Computed values

Sr2(CN2)ICl (Cm) by HSE06 hybrid DFT -> calculated smallest direct gap 5.41 eV, calculated band gap in the presence of spin-orbit coupling 5.16 eV, calculated lowest direct energy gap with spin–orbit effects 5.26 eV
EuMgPb (Pnma) by r2SCAN meta-GGA -> g(EF) 0.28 per eV per atom
TlUBr6 (No. 9) by r²SCAN+rVV10 -> Bader volume averaged over Tl sites 32.4 Å^3, Bader volume averaged over U sites 18.6 Å^3, Bader volume averaged over Br sites 38.2 Å^3
Li2SrGeTe4 (No. 121) by r²SCAN+rVV10 -> calculated lowest direct energy gap with spin–orbit effects 0.36 eV
SrPdIn3 (No. 107) by r2SCAN meta-GGA -> Bader volume averaged over Sr sites 20.9 Å^3, Bader volume averaged over Pd sites 26.4 Å^3, Bader volume averaged over In sites 27.1 Å^3
Mg2Mn3TiS8 (No. 12) by r2SCAN meta-GGA -> G 18.7 GPa, Young's modulus E 51.7 GPa, negative ratio of transverse to axial strain 0.38, density 3.12 g/cc, bulk modulus 70.8 GPa, universal anisotropy factor AU 5.7
BaDy2NiO5 (No. 71) by r²SCAN+U shifted to the HSE06 gap -> long-wavelength refractive index 2.02, high-frequency dielectric constant ε∞ 4.09, index of refraction at 589 nm 2.06, birefringence Δn at long wavelengths 0.033, double refraction for 589 nm light 0.037, Abbe number (νd) 36
Sc7Rh2S2 (No. 44) by r2SCAN meta-GGA -> ρλ along the worst axis 76.7 ×10⁻¹⁶ Ω m²